Calculated properties

| Formula | Space group | Case | measured | Theory | Remark | Result |
|---|---|---|---|---|---|---|
| InAlS₃ | No. 161 | neutral interstitial hydrogen atom, 30-atom supercell | - | GGA-PBEsol | - | calculated largest eigenvalue gap in the neighborhood of the Fermi level 1.565 eV; calculated HOMO-LUMO gap 0.000 eV |
| FeB-type hafnium monosilicide | - | - | formation enthalpy = -34 kcal/mol (298 K, listed as formation energy) | GGA-PBE | doubtful: it includes the strain energy of another functional's geometry | ΔE_f -0.8 eV per atom |
| ZrTi₅N₆ | No. 12 | (100) facet, 12.8 Å thin film | - | vdW-DF-C09 | - | WF 3.0 eV |
| ordered LiTa₀.₅Nb₀.₅O₃ | No. 38 | (010) facet, 13.1 Å thin film | - | DFT-LDA | - | electron affinity 4.7 eV |